First-principles data

solute H at the Σ11 (332) [1-10] symmetric tilt boundary of a bcc Mo bicrystal, solute in interstitial positions, 4.3 per nm² of boundary area by PBEsol + Landauer transport (remark: the same calculation in r2SCAN missed its lab check on pure metals' clean boundaries; may not be converged) => segregation-induced change in GB specific resistance -0.009 fΩ m², AR 0.877 fΩ m², average electron reflection coefficient 52.2 %, Landauer conductance per unit cross-sectional area 0.5951 ×10¹⁵ S/m²
silver at a Σ3 (112)[1-10] symmetrical tilt grain boundary in face-centered cubic copper, occupying Cu lattice sites, 1.6 solutes per nm² by LAK + Landauer transport (remark: the same calculation in r2SCAN missed its lab check on pure metals' clean boundaries; may not be converged) => segregation-induced change in GB specific resistance 0.022 fΩ m², AR 0.132 fΩ m², average electron reflection coefficient 12.9 %, Landauer conductance per unit cross-sectional area 0.9798 ×10¹⁵ S/m²